First-principles data

At the SevenNet-l3i5 (machine-learned potential) level, a neutral vacant Fe site (VFe) in Sc₃FeC₃ [Cmcm] (28-atom cell, from the pure elements) shows a ΔEf of 4.77 eV.
At the DFT (PBEsol) level, a neutral vacant Cs site (VCs) in CsNaPtAs₂ [C2/c] (30-atom cell, from the pure elements) shows a ΔEf of 1.65 eV.
At the GAM level, a neutral Ga antisite on the P site (GaP) (next to 4 Ga) in InGa₂P₃ [Pmn2₁] (24-atom cell, from the pure elements) (remark: doubtful) shows a ΔEf of 2.45 eV.
At the DFT (PBEsol) level, a neutral Sn interstitial (Snᵢ) in Ni₇Sn₈ [P2/m] (30-atom cell, Ni-rich) shows a ΔEf of 2.73 eV.
According to OFR2, a neutral vacant Ta site (VTa) (site 3 of 3) in Ta₃MoS₇Se [R3m] (36-atom cell, from the pure elements) (remark: doubtful: it includes the strain energy of another functional's geometry) has a ΔEf of 5.71 eV.
According to DFT (PBEsol), a neutral vacant Al site (VAl) (next to 4 Sb) in ordered AlAs₀.₂Sb₀.₈ [I-4] (40-atom cell, from the pure elements) (remark: doubtful) has a ΔEf of 2.55 eV.
According to r2SCAN meta-GGA, a neutral vacant Li site (VLi) in KNaLi₂S₂ [P4mm] (24-atom cell, from the pure elements) has a ΔEf of 3.45 eV.
According to DFT (PBEsol), a neutral Sn antisite on the Ge site (SnGe) in Sr₂SnGe₂ [P4/mbm] (30-atom cell, from the pure elements) (remark: doubtful: the cell's symmetry or starting geometry may have kept it from a lower structure) has a ΔEf of 0.09 eV.
According to DFT (PBEsol), a neutral Se antisite on the S site (SeS) (site 2 of 5) in HgZn₆S₅Se₂ [R3m] (42-atom cell, from the pure elements) has a ΔEf of 0.31 eV.
According to DFT (PBEsol), a neutral Au vacancy (next to 6 Au, 4 Ni and 4 Zn) in NiAu4Zn3 [P4/mmm] (32-atom cell, from the pure elements) has a ΔEf of 1.14 eV.
According to DFT (PBEsol), a neutral Cu interstitial (Cuᵢ) in Sr₅Cu₂O₈ [I4/mmm] (45-atom cell, from the pure elements) has a ΔEf of 1.12 eV.
At the r2SCAN meta-GGA level, a neutral vacant Cu site (VCu) in CaCu₆O₈ [Fm-3m] (30-atom cell, from the pure elements) (remark: doubtful) shows a ΔEf of 2.81 eV.
At the DFT-LDA level, a neutral Hf antisite on the Rh site (HfRh) in Hf₂RhNiCu₂Al₂ [P-4m2] (32-atom cell, from the pure elements) (remark: doubtful: it includes the strain energy of another functional's geometry) shows a ΔEf of 3.29 eV.
At the HSE06 hybrid DFT level, a neutral vacant Ga site (VGa) in OsGa₂ [Fddd] (36-atom cell, Ga-rich) (remark: doubtful: it includes the strain energy of another functional's geometry) shows a ΔEf of 3.54 eV.
According to DFT-LDA, a neutral vacant In site (VIn) (6-fold site) in Pd₃In₂S₂ [R-3m] (28-atom cell, from the pure elements) (remark: doubtful: it includes the strain energy of another functional's geometry) has a ΔEf of 1.83 eV.
At the MACE-MPA-0 (machine-learned potential) level, a neutral H interstitial (Hᵢ) in beryllium hydride [I-42d] (48-atom cell, Be-rich) shows a ΔEf of 1.46 eV.
According to DFT-LDA, a neutral vacant In site (VIn) (site 6 of 7) in In₇As₃Sb₄ [Cm] (42-atom cell, from the pure elements) (remark: doubtful: it includes the strain energy of another functional's geometry) has a ΔEf of 2.41 eV.
At the SevenNet-l3i5 (machine-learned potential) level, neutral H in an interstitial position (Hᵢ) in YPd₇Si₂ [I4/mmm] (30-atom cell, from the pure elements) shows a ΔEf of 0.09 eV.
According to DFT (PBEsol), a neutral Pt antisite on the Rh site (PtRh) in Ca₃Pt₂Rh₂Ge₄ [Immm] (33-atom cell, from the pure elements) has a ΔEf of -0.01 eV.
At the HSE06 hybrid DFT level, a neutral S vacancy (site 6 of 6) in Cd7HgS6Te2 [P3m1] (48-atom cell, from the pure elements) (remark: doubtful: it includes the strain energy of another functional's geometry) shows a ΔEf of 2.33 eV.
At the HSE06 hybrid DFT level, a neutral vacant N site (VN) (next to 1 Ta and 5 W) in Ta₂W₃MoN₆ [Cm] (36-atom cell, from the pure elements) (remark: doubtful: it includes the strain energy of another functional's geometry) shows a ΔEf of -0.23 eV.
According to SevenNet-l3i5 (machine-learned potential), a neutral vacant Cs site (VCs) in Cs₂Li₂ZrSe₄ [C222] (36-atom cell, from the pure elements) has a ΔEf of 2.44 eV.
At the DFT (PBEsol) level, a neutral Mg interstitial (Mgᵢ) in SrMgAl₃ [I-4m2] (45-atom cell, from the pure elements) (remark: doubtful) shows a ΔEf of 1.92 eV.
At the DFT (PBEsol) level, a neutral Pd interstitial (Pdᵢ) in La₂ZrPd₉ [P4/mmm] (24-atom cell, from the pure elements) shows a ΔEf of 2.30 eV.